## c-In2O3, Cr_In defect, indium site of point symmetry C2, charge-neutral, total spin moment 3 μ_B per defect, defect density 1e20 cm⁻³
r2SCAN + T-matrix and Boltzmann transport results
remark: this method missed its lab check; leaves out scattering by the defect's spin or reorientation
reduction of the lattice thermal conductivity at 300 K: 4.5 %
added thermal resistivity at 300 K: 3.5 m K/kW